InGaZnO4 in the amorphous phase, O atom (bonded to 1 In, 1 Ga and 1 Zn; 2.88 Å from the defect) at an O vacancy holding one H (charge +1; as H on metal; the missing O was bonded to 2 In, 1 Ga and 1 Zn; nearest metals Ga at 2.0 Å, In at 2.3 Å, Zn at 2.3 Å, In at 2.4 Å and Zn at 3.3 Å) by LAK on r2SCAN geometries (remark: such values missed their lab check; a learned potential made the glass) => ¹⁷O quadrupolar coupling constant C_Q 3.79 MHz